Computed values

Calculations on a Si atom (in C6H18ClSb2Si2; bonded to 3 C and Sb; one of 2 alike) of the adsorbed product of the step O-SbCl2* + Sb(SiMe3)3 → O-SbCl(Sb(SiMe3)2)* + SiMe3Cl (earlier: SbCl3 binds at O-H and loses Cl as HCl) on α-cristobalite SiO2(101) with 4.9 single silanols per nm² (coverage 0.61 per nm²) with HSE06 ΔSCF on r²SCAN+rVV10 geometries (remark: not checked against measurements; the product may have lower forms; less sure, as electrons probably drifted into a level that the hole pulls down) yield a core-level Si 2p3/2 binding-energy shift (relative to Si bonded to 3 C and Sb in gaseous Sb(SiMe3)3) of 0.10 eV.